DFT results

PBEsol run on CrSnO2 [P63/mmc, hexagonal], -0.75% biaxial strain in the (11-20) plane (remark: doubtful: the average over energy may be far from the value at the Fermi level itself, and can even change the other way) finished: electronic DOS in a window of about ±0.2 eV centered on the Fermi energy = 0.129 states/eV per atom, degree of spin polarisation around E_F = 21.86 %
PBEsol run on RbBe4As3 [P4/mmm, tetragonal] (remark: doubtful) finished: low-frequency dielectric constant = 16
PBEsol run on CaGa2Se2Te2 [Cccm] finished: Hill shear modulus = 16.39 GPa, aggregate Young's modulus Y (VRH) = 42.28 GPa, isotropic Poisson ratio (VRH) = 0.290, v_L (polycrystal) = 3.293 km s⁻¹, transverse wave speed c_T in a polycrystalline solid = 1.790 km s⁻¹
PBEsol run on MgAg2TiS4 [I-42m] finished: bulk modulus B_0 = 66 GPa
PBEsol+DMFT run on Ca2RhPt3 [R-3m, rhombohedral] finished: highest long-lived on-site d-electron moment in the paramagnetic (PM) phase = 0.058 μB, instantaneous d-shell moment (maximum over sites) = 1.123 μB, quasiparticle mass renormalization = 1.055
r2SCAN run on α-titanium [P63/mmc, hexagonal], -1.2% biaxial strain in the (10-10) plane finished: lowest ω_opt(Γ) (< 0 if imaginary) = 145.9 cm⁻¹
PBEsol run on PbCd3S2Te2 [P3m1, trigonal] finished: effective mass of electrons = 0.17 m_e
SevenNet-0 (machine-learned potential) run on PbSnSSe [R3m, rhombohedral] (remark: without LO-TO splitting) finished: highest optical phonon frequency at Γ = 177 cm⁻¹